{"formula": "Cd2SSe", "sg": "P-4m2", "case": "on the lattice of Hg2SSe", "xc": "revPBE", "wavenumber of the lowest-lying optical phonon at the Brillouin zone centre (negative if imaginary) [cm⁻¹]": 51.84}
{"formula": "LaAgTi2O6", "sg": "P4/mmm", "xc": "MACE-MPA-0 (machine-learned potential)", "wavenumber of the lowest-lying optical phonon at the Brillouin zone centre (negative if imaginary) [cm⁻¹]": 40.20}
{"formula": "HfTaSe4", "sg": "P2/m", "case": "-2.4% (100) biaxial strain", "xc": "PBE+D3(BJ)", "wavenumber of the lowest-lying optical phonon at the Brillouin zone centre (negative if imaginary) [cm⁻¹]": 83.21}
{"formula": "tetragonal YC2", "sg": "I4/mmm", "xc": "r2SCAN", "wavenumber of the lowest-lying optical phonon at the Brillouin zone centre (negative if imaginary) [cm⁻¹]": 329.1}
{"formula": "Nb2CSi", "sg": "R-3m", "xc": "PET-MAD-S 1.6 (machine-learned potential)", "wavenumber of the lowest-lying optical phonon at the Brillouin zone centre (negative if imaginary) [cm⁻¹]": 177.9}
{"formula": "Zn4As2Se", "sg": "P-6m2", "xc": "MACE-MPA-0 (machine-learned potential)", "wavenumber of the lowest-lying optical phonon at the Brillouin zone centre (negative if imaginary) [cm⁻¹]": -93.59}
{"formula": "NiAs-type CrSb", "sg": "P63/mmc", "case": "at 15 GPa", "xc": "PBEsol", "wavenumber of the lowest-lying optical phonon at the Brillouin zone centre (negative if imaginary) [cm⁻¹]": 174.4}
{"formula": "ordered Sn0.25Si0.75", "sg": "P-4m2", "case": "lattice parameters set to Si3Ge values", "xc": "PBEsol", "wavenumber of the lowest-lying optical phonon at the Brillouin zone centre (negative if imaginary) [cm⁻¹]": 21.87}